First-principles data

Rh<sub>5</sub>Mg (Cmmm, No. 65) / HSE06 / lowest zone-center optical phonon frequency (negative if imaginary) 101.0 cm^-1
Ga2Al2BAs5 (R3m), +1% biaxial strain in the (10-10) plane / PET-OMat-S+D3(BJ) (machine-learned potential) / lowest zone-center optical phonon frequency (negative if imaginary) 43.13 cm^-1
La<sub>2</sub>PtAl<sub>3</sub> (R-3m, No. 166), at p = 0.5 GPa / PET-MAD-S 1.6 (machine-learned potential) / lowest zone-center optical phonon frequency (negative if imaginary) 75.14 cm^-1
CuPtF6 (R-3), +1% uniaxial strain along [0001] / PBEsol / lowest zone-center optical phonon frequency (negative if imaginary) 119.4 cm^-1
Sn<sub>2</sub>HfO<sub>4</sub> (P4<sub>2</sub>/mbc, No. 135), keeping the Sn<sub>2</sub>TiO<sub>4</sub> lattice / PBEsol / lowest zone-center optical phonon frequency (negative if imaginary) -27.52 cm^-1
PdSi (P4/nmm) / PBEsol / lowest zone-center optical phonon frequency (negative if imaginary) 135.8 cm^-1
SrSn2S3 (I4/mmm) / PBEsol / lowest zone-center optical phonon frequency (negative if imaginary) -47.02 cm^-1 / reflectance (589 nm) 46.99 % / refractive index at a wavelength of 589 nm 3.914 / 589 nm extinction coefficient 2.321 / refractive index at a wavelength of 193 nm 1.391 / 193 nm extinction coefficient 2.017
Mg2HgO3 (R-3m) / r2SCAN / lowest zone-center optical phonon frequency (negative if imaginary) 108.8 cm^-1